First-principles data

Task: estimate the r²SCAN+U result for monoclinic PbNi3P4O14 [P21/c].
Answer: formation energy -2.15 eV per atom

Q: What does r2SCAN give for cubic InAuAgZr [F-43m]?
A: The states at Fermi level with spin-orbit coupling is 0.36 per eV per atom.

Task: estimate the r²SCAN+rVV10 result for orthorhombic YCa2Te3 [Immm].
Answer: volume 30.5 Å³ per atom

Q: What does r2SCAN give for cubic Cu3Ni [Pm-3m]?
A: The reflectance (450 nm) is 61 %, the reflectance (550 nm) is 64 %, the reflectance (633 nm) is 61 % and the reflectance (650 nm) is 61 %.

Task: estimate the r2SCAN result for tetragonal Al11Ti5 [P4mm].
Answer: electrons per atom (filled shells, Ti 3d) 3.1, band centre from the Fermi level (filled shells, Ti 3d) -1.68 eV, electrons per atom (filled shells, Al 3p) 2.2 and band centre from the Fermi level (filled shells, Al 3p) -3.77 eV

Q: What does r²SCAN+U give for LiBaCeBr6 [P-31c]?
A: The magnetisation is 0.036 T.

Task: estimate the r²SCAN with spin–orbit coupling result for hexagonal TiBaSi3O9 [P-6c2].
Answer: r2SCAN gap with the coupling 3.69 eV

Q: What does r2SCAN give for hexagonal AlAgLa [P-62m]?
A: The reflectance (450 nm) is 56 %, the reflectance (550 nm) is 58 %, the reflectance (633 nm) is 58 % and the reflectance (650 nm) is 59 %.

Task: estimate the GW (G0W0 from HSE06) result for hexagonal TiS2 (titanium(IV) sulfide) [P63/mmc].
Answer: calculated band gap 0.82 eV
In experiments on TiS2 (P-3m1), the band gap is 0.2 eV (approximate, degenerate semiconductor).

Q: What does r2SCAN give for cubic AgCa2Si [Fm-3m]?
A: The states at the Fermi level is 0.49 per eV per atom.

Q: What does r2SCAN give for BiPaV2O8 [I-4m2]?
A: The formation energy is -2.66 eV per atom.

Task: estimate the r²SCAN+rVV10 result for NaAgPb2Cl6 [R3].
Answer: electron density of states mass 9.6 m_e, effective density of conduction states at 300 K 7.5e+20 per cm³, distance to the next conduction band 0.02 eV, hole mass 13 m_e, hole density of states mass 16 m_e and effective density of valence states at 300 K 1.6e+21 per cm³